First-principles data

DFT-PBEsol gives Na₂SnGeCl₆ (space group R3) (-0.5% axial strain in the [11̄00] direction) a static k value of 10.9.